DFT results

At the PBEsol level, V2GaN (P63/mmc) (-1% uniaxial strain along [0001]) shows a volume of 11.5 Å³ per atom.